crystal; case; method; remark; result
Pd (111)/Bi₂O₃ (010) stack; -; r2SCAN+rVV10; -; spacing 2.09 Å
Al₀.₁₂₅Ga₀.₈₇₅N/In₀.₁₈₇₅Al₀.₁₈₇₅Ga₀.₆₂₅N heterojunction on ZnO(0001); -; HSE06 with spin–orbit coupling; this method failed a lab check: barrier for holes; hole barrier from the first layer into the second -0.049 eV
As in place of Si at the interface of NiSi2(001) on Si(001); 1.69×10¹⁴ per cm²; r2SCAN meta-GGA; "an idealized interface; this method failed its lab check"; "energy relative to the main interface site (in place of Si, in the interior of Si) 0.24 eV; energy relative to the main interface site (in place of Si, in the seventh atomic layer of Si) 0.21 eV; energy relative to the main interface site (in place of Si, in the third atomic layer of Si) 0.00 eV; energy relative to the main interface site (in place of Si, in the second atomic layer of Si) 0.22 eV; energy relative to the main interface site (in place of Si, in the first atomic layer of Si) 0.30 eV; energy relative to the main interface site (in place of Si, in the interior of NiSi2) 0.77 eV"
CuZn (110)/LaScO₃ (001) stack; -; r2SCAN+rVV10; -; spacing 2.10 Å